Calculated properties

A (110) slab of orthorhombic CoNi2Cu in Pmm2 (t_film = 8.0 Å) was studied in GGA-PBEsol, where its net magnetic moment equals 0.71 μB per atom.
Within DFT-LDA, orthorhombic HfNbV2O8 in Pmmm is found to have a net magnetic moment of 0.24 μB per atom.